compound & system & theory & remark & lowest formation energy of an interfacial Rh vacancy (against bulk Rh) [eV] & lowest formation energy of an interfacial Rh interstitial (against bulk Rh) [eV] \\
\hline
coincidence interface of Rh(111) with O-terminated α-quartz SiO2(0001) & 13:4 coincidence cell, rotation angle 13.9°, SiO2 strained by -1.5% and -1.5% & r²SCAN & an idealized interface; the clean interface may be only metastable & 0.14 & 0.8 \\